First-principles data

O vacancy in the near-interface region of crystalline monoclinic HfO$_{2}$(001) on amorphous SiO$_{2}$, a-SiO$_{2}$ side, 3.4 Å from interface 1, site with 2 Si nearest neighbors / HSE06 (remark: one site in one model; one charge is only metastable; this method missed its lab check) / E(0/-1) − E$_{v}$, m-HfO$_{2}$ 5.93 eV / ε(0/-1) below the conduction band minimum of monoclinic HfO$_{2}$ -0.24 eV / E(0/-1) − E$_{V}$, with E$_{V}$ of amorphous SiO$_{2}$ 6.47 eV / E$_{C}$ − E$_{t}$ (0/-1, a-SiO$_{2}$) 1.00 eV / E(0/-2) − E$_{v}$, m-HfO$_{2}$ 5.84 eV / ε(0/-2) below the conduction band minimum of monoclinic HfO$_{2}$ -0.16 eV